Computed values

## CoPtCu (space group No. 44)
PET-OMat-S (machine-learned potential) results
shear modulus (VRH average): 75.17 GPa
isotropic Young's modulus in the Voigt–Reuss–Hill (VRH) scheme: 198.7 GPa
Poisson's ratio (Voigt–Reuss–Hill average): 0.322
longitudinal sound velocity vl (polycrystalline): 4.592 km s⁻¹
transverse elastic wave velocity in the polycrystal: 2.355 km s⁻¹
ΘD (elastic): 334.2 K

## OsRu3Se8 (space group No. 148)
GGA-PBEsol results
shear modulus (VRH average): 105.5 GPa
isotropic Young's modulus in the Voigt–Reuss–Hill (VRH) scheme: 261.0 GPa
max. Γ phonon freq. (computed cell): 280.1 cm⁻¹
alloy formation enthalpy from the Pa-3 parent compounds RuSe2 and OsSe2: -0.855 meV/atom
Poisson's ratio (Voigt–Reuss–Hill average): 0.237
longitudinal sound velocity vl (polycrystalline): 5.839 km s⁻¹

## NbVNi2 (space group No. 74)
PET-OMat-S (machine-learned potential) results
shear modulus (VRH average): 49.60 GPa
isotropic Young's modulus in the Voigt–Reuss–Hill (VRH) scheme: 136.5 GPa
max. Γ phonon freq. (computed cell): 268.7 cm⁻¹
alloy formation enthalpy from the P4/nmm parent compounds NbNi and VNi: 37.42 meV/atom
Poisson's ratio (Voigt–Reuss–Hill average): 0.376
longitudinal sound velocity vl (polycrystalline): 5.556 km s⁻¹

## KTlO2 (space group No. 164)
SevenNet-0 (machine-learned potential) results
shear modulus (VRH average): 17.59 GPa
isotropic Young's modulus in the Voigt–Reuss–Hill (VRH) scheme: 48.56 GPa
elastic stiffness constant C11: 117.9 GPa
elastic stiffness constant C12: 60.84 GPa
elastic stiffness constant C13: 25.52 GPa
elastic stiffness constant C33: 149.7 GPa

## Ta3Cr2MoCo3Pt3 (space group No. 2)
PET-OMat-S (machine-learned potential) results
shear modulus (VRH average): 106.2 GPa
isotropic Young's modulus in the Voigt–Reuss–Hill (VRH) scheme: 273.5 GPa
max. Γ phonon freq. (computed cell): 255.3 cm⁻¹
alloy formation enthalpy from the Pmmm parent compounds TaMoCoPt and TaCrCoPt: 8.612 meV/atom
Poisson's ratio (Voigt–Reuss–Hill average): 0.287
longitudinal sound velocity vl (polycrystalline): 4.920 km s⁻¹

## YGaO2S (space group No. 99)
SevenNet-0 (machine-learned potential) results
shear modulus (VRH average): 41.76 GPa
isotropic Young's modulus in the Voigt–Reuss–Hill (VRH) scheme: 108.3 GPa
elastic stiffness constant C11: 168.4 GPa
elastic stiffness constant C12: 76.75 GPa
elastic stiffness constant C13: 49.17 GPa
elastic stiffness constant C33: 126.4 GPa

## Ag3SbS2Se2 (space group No. 5)
GGA-PBEsol results
shear modulus (VRH average): 11.72 GPa
isotropic Young's modulus in the Voigt–Reuss–Hill (VRH) scheme: 31.97 GPa
Poisson's ratio (Voigt–Reuss–Hill average): 0.364
longitudinal sound velocity vl (polycrystalline): 3.130 km s⁻¹
transverse elastic wave velocity in the polycrystal: 1.448 km s⁻¹
ΘD (elastic): 166.6 K

## K2CdZnP2 (space group P-6m2)
PET-OMat-S (machine-learned potential) results
shear modulus (VRH average): 20.91 GPa
isotropic Young's modulus in the Voigt–Reuss–Hill (VRH) scheme: 51.57 GPa
elastic stiffness constant C11: 92.39 GPa
elastic stiffness constant C12: 33.63 GPa
elastic stiffness constant C13: 8.54 GPa
elastic stiffness constant C33: 39.35 GPa

## WMnIrRh (space group I-4m2)
PET-OMat-S (machine-learned potential) results
remark: not the ground state
shear modulus (VRH average): 131.0 GPa
isotropic Young's modulus in the Voigt–Reuss–Hill (VRH) scheme: 318.6 GPa
elastic stiffness constant C11: 275.0 GPa
elastic stiffness constant C12: 95.88 GPa
elastic stiffness constant C13: 151.8 GPa
elastic stiffness constant C33: 382.0 GPa

## Rb2PdAsP (space group No. 11)
GGA-PBEsol results
shear modulus (VRH average): 11.70 GPa
isotropic Young's modulus in the Voigt–Reuss–Hill (VRH) scheme: 29.85 GPa
max. Γ phonon freq. (computed cell): 400.3 cm⁻¹
alloy formation enthalpy from the Cmcm parent compounds Rb2PdP2 and Rb2PdAs2: 5.935 meV/atom
Poisson's ratio (Voigt–Reuss–Hill average): 0.275
longitudinal sound velocity vl (polycrystalline): 2.927 km s⁻¹

## Tl2SrPb2Se4 (space group No. 12)
SevenNet-l3i5 (machine-learned potential) results
remark: doubtful: it relaxed to a cell whose proportions differ from the given one's by over 8%
shear modulus (VRH average): 6.00 GPa
isotropic Young's modulus in the Voigt–Reuss–Hill (VRH) scheme: 16.26 GPa
Poisson's ratio (Voigt–Reuss–Hill average): 0.354
longitudinal sound velocity vl (polycrystalline): 2.006 km s⁻¹
transverse elastic wave velocity in the polycrystal: 0.953 km s⁻¹
ΘD (elastic): 98.29 K

## SrCaOTe (space group No. 186)
SevenNet-l3i5 (machine-learned potential) results
shear modulus (VRH average): 14.68 GPa
isotropic Young's modulus in the Voigt–Reuss–Hill (VRH) scheme: 39.36 GPa
elastic stiffness constant C11: 55.26 GPa
elastic stiffness constant C12: 32.18 GPa
elastic stiffness constant C13: 32.36 GPa
elastic stiffness constant C33: 67.84 GPa

## Sn2SiGe (space group No. 44)
GFN1-xTB (tight binding) results
shear modulus (VRH average): 19.88 GPa
isotropic Young's modulus in the Voigt–Reuss–Hill (VRH) scheme: 54.33 GPa
max. Γ phonon freq. (computed cell): 377.9 cm⁻¹
alloy formation enthalpy from the P-6m2 parent compounds SnGe and SnSi: -69.80 meV/atom
Poisson's ratio (Voigt–Reuss–Hill average): 0.367
Vickers hardness HV from an empirical formula: 3.001 GPa

## YLuPdZnO6 (space group R3)
MACE-MPA-0 (machine-learned potential) results
shear modulus (VRH average): 43.93 GPa
isotropic Young's modulus in the Voigt–Reuss–Hill (VRH) scheme: 116.9 GPa
max. Γ phonon freq. (computed cell): 560.4 cm⁻¹
alloy formation enthalpy from the R-3 parent compounds Y2PdZnO6 and Lu2PdZnO6: 4.238 meV/atom
Poisson's ratio (Voigt–Reuss–Hill average): 0.331
longitudinal sound velocity vl (polycrystalline): 4.925 km s⁻¹

## Hg4SSe3 (space group No. 115)
Stillinger-Weber (force field) results
shear modulus (VRH average): 19.97 GPa
isotropic Young's modulus in the Voigt–Reuss–Hill (VRH) scheme: 53.46 GPa
elastic stiffness constant C11: 84.54 GPa
elastic stiffness constant C12: 36.17 GPa
elastic stiffness constant C13: 45.27 GPa
elastic stiffness constant C33: 75.12 GPa

## Mo2PtNi (space group No. 123)
GGA-PBEsol results
shear modulus (VRH average): 129.6 GPa
isotropic Young's modulus in the Voigt–Reuss–Hill (VRH) scheme: 337.0 GPa
elastic stiffness constant C11: 366.8 GPa
elastic stiffness constant C12: 265.4 GPa
elastic stiffness constant C13: 206.7 GPa
elastic stiffness constant C33: 437.6 GPa

## Mg2Hg2Se3Te (space group No. 156)
SevenNet-l3i5 (machine-learned potential) results
shear modulus (VRH average): 13.19 GPa
isotropic Young's modulus in the Voigt–Reuss–Hill (VRH) scheme: 35.57 GPa
elastic stiffness constant C11: 58.05 GPa
elastic stiffness constant C12: 33.41 GPa
elastic stiffness constant C13: 26.41 GPa
elastic stiffness constant C33: 64.02 GPa

## PbMgSeTe (space group No. 160)
PET-MAD-S 1.6 (machine-learned potential) results
shear modulus (VRH average): 23.71 GPa
isotropic Young's modulus in the Voigt–Reuss–Hill (VRH) scheme: 60.71 GPa
elastic stiffness constant C11: 77.64 GPa
elastic stiffness constant C12: 31.53 GPa
elastic stiffness constant C13: 30.96 GPa
elastic stiffness constant C33: 72.88 GPa

## Zr5Ga (space group No. 65)
PET-OMat-S (machine-learned potential) results
shear modulus (VRH average): 28.50 GPa
isotropic Young's modulus in the Voigt–Reuss–Hill (VRH) scheme: 76.87 GPa
Poisson's ratio (Voigt–Reuss–Hill average): 0.349
longitudinal sound velocity vl (polycrystalline): 4.265 km s⁻¹
transverse elastic wave velocity in the polycrystal: 2.056 km s⁻¹
ΘD (elastic): 247.1 K

## Pt5Cd (space group No. 65)
PET-OMAD-S (machine-learned potential) results
shear modulus (VRH average): 61.33 GPa
isotropic Young's modulus in the Voigt–Reuss–Hill (VRH) scheme: 168.7 GPa
Poisson's ratio (Voigt–Reuss–Hill average): 0.376
longitudinal sound velocity vl (polycrystalline): 3.976 km s⁻¹
transverse elastic wave velocity in the polycrystal: 1.775 km s⁻¹
ΘD (elastic): 239.3 K

## AgCuAl3 (space group No. 107)
EAM (force field) results
shear modulus (VRH average): 33.08 GPa
isotropic Young's modulus in the Voigt–Reuss–Hill (VRH) scheme: 89.57 GPa
elastic stiffness constant C11: 165.9 GPa
elastic stiffness constant C12: 70.96 GPa
elastic stiffness constant C13: 86.94 GPa
elastic stiffness constant C33: 111.8 GPa

## Sc2TaNbSe8 (space group C2)
PET-OMAD-S (machine-learned potential) results
shear modulus (VRH average): 30.76 GPa
isotropic Young's modulus in the Voigt–Reuss–Hill (VRH) scheme: 80.26 GPa
Poisson's ratio (Voigt–Reuss–Hill average): 0.305
longitudinal sound velocity vl (polycrystalline): 4.191 km s⁻¹
transverse elastic wave velocity in the polycrystal: 2.221 km s⁻¹
ΘD (elastic): 263.4 K

## Ni2Ga2Pb (space group No. 164)
PET-OMat-S (machine-learned potential) results
shear modulus (VRH average): 23.47 GPa
isotropic Young's modulus in the Voigt–Reuss–Hill (VRH) scheme: 64.91 GPa
elastic stiffness constant C11: 116.4 GPa
elastic stiffness constant C12: 83.27 GPa
elastic stiffness constant C13: 57.80 GPa
elastic stiffness constant C33: 215.5 GPa

## NiCo3GeSi3 (space group No. 146)
PET-OMat-S (machine-learned potential) results
shear modulus (VRH average): 89.50 GPa
isotropic Young's modulus in the Voigt–Reuss–Hill (VRH) scheme: 232.1 GPa
elastic stiffness constant C11: 319.4 GPa
elastic stiffness constant C12: 128.3 GPa
elastic stiffness constant C13: 126.8 GPa
elastic stiffness constant C33: 310.6 GPa

## ZnCd2Al2Se6 (space group No. 1)
SevenNet-0 (machine-learned potential) results
shear modulus (VRH average): 15.06 GPa
isotropic Young's modulus in the Voigt–Reuss–Hill (VRH) scheme: 38.25 GPa
max. Γ phonon freq. (computed cell): 324.5 cm⁻¹
alloy formation enthalpy from the R3 parent compounds Zn3Al2Se6 and Cd3Al2Se6: 1.458 meV/atom
Poisson's ratio (Voigt–Reuss–Hill average): 0.270
longitudinal sound velocity vl (polycrystalline): 3.248 km s⁻¹

## MgBePb2As4 (space group No. 82)
GGA-PBEsol results
shear modulus (VRH average): 23.09 GPa
isotropic Young's modulus in the Voigt–Reuss–Hill (VRH) scheme: 60.36 GPa
elastic stiffness constant C11: 68.84 GPa
elastic stiffness constant C12: 43.21 GPa
elastic stiffness constant C13: 41.60 GPa
elastic stiffness constant C33: 80.15 GPa

## ZrMoN2 (space group P312)
PET-OMat-S (machine-learned potential) results
shear modulus (VRH average): 132.6 GPa
isotropic Young's modulus in the Voigt–Reuss–Hill (VRH) scheme: 341.4 GPa
elastic stiffness constant C11: 378.7 GPa
elastic stiffness constant C12: 180.2 GPa
elastic stiffness constant C13: 187.0 GPa
elastic stiffness constant C33: 589.6 GPa

## MgGaScSe2Te2 (space group C2)
PET-MAD-S 1.6 (machine-learned potential) results
shear modulus (VRH average): 12.69 GPa
isotropic Young's modulus in the Voigt–Reuss–Hill (VRH) scheme: 33.15 GPa
Poisson's ratio (Voigt–Reuss–Hill average): 0.306
longitudinal sound velocity vl (polycrystalline): 3.271 km s⁻¹
transverse elastic wave velocity in the polycrystal: 1.730 km s⁻¹
ΘD (elastic): 183.5 K

## In3AlN3Sb (space group No. 160)
MACE-MPA-0 (machine-learned potential) results
remark: doubtful: the cell is unstable against strain in DFT
shear modulus (VRH average): 21.31 GPa
isotropic Young's modulus in the Voigt–Reuss–Hill (VRH) scheme: 56.51 GPa
elastic stiffness constant C11: 128.1 GPa
elastic stiffness constant C12: 66.45 GPa
elastic stiffness constant C13: 18.92 GPa
elastic stiffness constant C33: 68.31 GPa

## BaSr2Mg (space group No. 225)
PET-OMat-S (machine-learned potential) results
shear modulus (VRH average): 12.07 GPa
isotropic Young's modulus in the Voigt–Reuss–Hill (VRH) scheme: 28.17 GPa
elastic stiffness constant C11: 25.43 GPa
elastic stiffness constant C12: 8.42 GPa
elastic stiffness constant C44: 15.26 GPa
Poisson's ratio (Voigt–Reuss–Hill average): 0.167

## Ga2AlN2P (space group No. 8)
GGA-PBEsol results
shear modulus (VRH average): 80.37 GPa
isotropic Young's modulus in the Voigt–Reuss–Hill (VRH) scheme: 202.8 GPa
Poisson's ratio (Voigt–Reuss–Hill average): 0.262
Vickers hardness HV from an empirical formula: 12.13 GPa
longitudinal sound velocity vl (polycrystalline): 7.364 km s⁻¹

## CuAgHgSiTe4 (space group No. 82)
GGA-PBEsol results
shear modulus (VRH average): 18.28 GPa
isotropic Young's modulus in the Voigt–Reuss–Hill (VRH) scheme: 49.11 GPa
max. Γ phonon freq. (computed cell): 340.0 cm⁻¹
alloy formation enthalpy from the I-42m parent compounds Cu2HgSiTe4 and Ag2HgSiTe4: -0.460 meV/atom
Poisson's ratio (Voigt–Reuss–Hill average): 0.344
longitudinal sound velocity vl (polycrystalline): 3.423 km s⁻¹